{"formula": "Ti2CN", "sg": "I41/amd", "case": "Sb migration by the interstitial mechanism, an ordered alloy", "xc": "DFT (r2SCAN)", "Bader charge of Sb (at the transition state) [e]": 1.26, "magnetic moment of Sb (at the transition state) [μB]": 0, "relaxation volume (at the transition state) [Å³]": 33.9, "shortest Sb-N distance (at the transition state) [Å]": 1.98, "shortest Sb-C distance (at the transition state) [Å]": 2.00, "shortest Sb-Ti distance (at the transition state) [Å]": 2.33}
{"formula": "cubic NiAl", "sg": "Pm-3m, #221", "case": "vacancy-assisted antimony migration, begun from Sb on an Ni site and an Ni vacancy, lowest pair configuration with Sb relocated to an Al site", "xc": "DFT (r2SCAN)", "Bader charge of Sb (in the lowest state) [e]": -0.49, "magnetic moment of Sb (in the lowest state) [μB]": 0, "relaxation volume (in the lowest state) [Å³]": 11.2, "shortest Sb-Ni distance (in the lowest state) [Å]": 2.49, "shortest Sb-Al distance (in the lowest state) [Å]": 2.79}
{"formula": "Sb_Ta substitutional defect in amorphous Ru50Ta50", "case": "averaged over sites", "xc": "DFT (r2SCAN)", "remark": "a learned potential made the glass", "Bader charge of Sb [e]": -0.18, "Bader volume of Sb [Å³]": 19.5, "magnetic moment of Sb [μB]": 0, "distance from Sb to its nearest atom [Å]": 2.70}